Hf1 N1 [Fm-3m], vacancy-mediated migration of Ir, N sublattice, paired with V_N, rich limits at the elemental references or the onset of spontaneous vacancy formation, other compounds not considered
functional: DFT-r2SCAN
remark: this method missed its lab check; diffusion in real samples may be far faster
activation energy of diffusion with equilibrium vacancies, Hf-rich: 3.21 eV
activation energy of diffusion with equilibrium vacancies, N-rich: 4.10 eV

Os [P63/mmc], vacancy-mediated migration of Sc, replacing osmium, with an osmium-site vacancy as its partner
functional: DFT-r2SCAN
remark: this method missed its lab check on differences between solutes
diffusion activation energy at the equilibrium vacancy concentration: 6.02 eV
E_a for diffusion at constant c_v: 2.75 eV

C1 Hf1 [Fm-3m], vacancy-mediated migration of Ge, Hf sublattice, paired with V_Hf, rich limits at the elemental references or the onset of spontaneous vacancy formation, other compounds not considered
functional: optB86b-vdW on r2SCAN geometries
remark: the same calculation in r2SCAN missed its lab check; diffusion in real samples may be far faster
activation energy of diffusion with equilibrium vacancies, Hf-rich: 11.37 eV
activation energy of diffusion with equilibrium vacancies, C-rich: 9.95 eV

Nb1 Si2 [P6222], vacancy-mediated migration of Ti, Nb sublattice, paired with V_Nb, rich limits at the elemental references or the onset of spontaneous vacancy formation, other compounds not considered
functional: PBEsol on r2SCAN geometries
remark: the same calculation in r2SCAN missed its lab check; an upper bound; diffusion in real samples may be far faster
activation energy of diffusion with equilibrium vacancies, Nb-rich: 8.60 eV
activation energy of diffusion with equilibrium vacancies, Si-rich: 6.62 eV